First-principles data

1. Li4BaMgSi2 (Pmm2), (100) plane strained biaxially by -2.4%: r²SCAN strain energy 6.540 meV/atom, mean in-plane stress σ∥ (positive = tensile) -1.887 GPa
2. Cu2O (Pn-3m), uniaxially strained by +3% along [111]: MACE-MPA-0+D3(BJ) (machine-learned potential) strain energy 0.189 meV/atom, longitudinal stress in uniaxial tension (+) or compression (−) 0.053 GPa
3. Nb4CN3 (Cmmm), +4.5% [001]/[100] shear strain: MACE-MPA-0 (machine-learned potential) strain energy 6.429 meV/atom, shearing stress (τ) 5.275 GPa
4. Pb5S4Se (R-3m), uniaxially strained by -0.8% along [1-100]: MACE-MPA-0 (machine-learned potential) strain energy 0.272 meV/atom, longitudinal stress in uniaxial tension (+) or compression (−) -0.388 GPa
5. GaSe (P-6m2), +2.4% uniaxial strain along [11-20], other dimensions held: PET-OMAD-S+D3(BJ) (machine-learned potential) strain energy 3.756 meV/atom, longitudinal stress in uniaxial tension (+) or compression (−) 2.148 GPa
6. tetragonal CaTiO3 (I4/mcm), -2% biaxial strain in the (001) plane: PBE strain energy 9.061 meV/atom, mean in-plane stress σ∥ (positive = tensile) -6.414 GPa
7. CeNi2SiGe (I4mm), +1.12% shear strain between [001] and [110]: PBE strain energy 0.316 meV/atom, shearing stress (τ) 0.595 GPa
8. WMo2Si6 (C222), uniaxially strained by +1% along [100]: PET-MAD-S 1.6 (machine-learned potential) strain energy 1.431 meV/atom, longitudinal stress in uniaxial tension (+) or compression (−) 3.401 GPa
9. PbSrTi2O6 (P4mm), +3% uniaxial strain along [110]: PET-OMAD-S+D3(BJ) (machine-learned potential) strain energy 8.215 meV/atom, longitudinal stress in uniaxial tension (+) or compression (−) 7.426 GPa
10. Cd4ZnO5 (R-3m), (0001) plane strained biaxially by +1.6%: PBEsol strain energy 3.844 meV/atom, mean in-plane stress σ∥ (positive = tensile) 3.218 GPa
11. Pb2ZrHfO6 (Pmm2), (001) plane strained biaxially by +2%: r²SCAN strain energy 8.840 meV/atom, mean in-plane stress σ∥ (positive = tensile) 5.105 GPa
12. tetragonal CsPbI3, (001) plane strained biaxially by -4.5%: PET-MAD-S 1.6 (machine-learned potential) strain energy 23.94 meV/atom, mean in-plane stress σ∥ (positive = tensile) -2.012 GPa
13. gray antimony (Sb), uniaxially strained by -2% along [11-20]: PBEsol strain energy 1.943 meV/atom, longitudinal stress in uniaxial tension (+) or compression (−) -1.089 GPa
14. MgZnO2 (R-3m), (0001) plane strained biaxially by +2.4%: MACE-MPA-0 (machine-learned potential) strain energy 11.34 meV/atom, mean in-plane stress σ∥ (positive = tensile) 7.348 GPa
15. IrCoSi2 (P2_1), (001) plane strained biaxially by +1.2%: MACE-MPA-0+D3(BJ) (machine-learned potential) strain energy 4.059 meV/atom, mean in-plane stress σ∥ (positive = tensile) 4.489 GPa
16. Ge2Si3 (R-3m), (11-20) plane strained biaxially by +1.5%: PET-OMAD-S (machine-learned potential) strain energy 4.887 meV/atom, mean in-plane stress σ∥ (positive = tensile) 2.411 GPa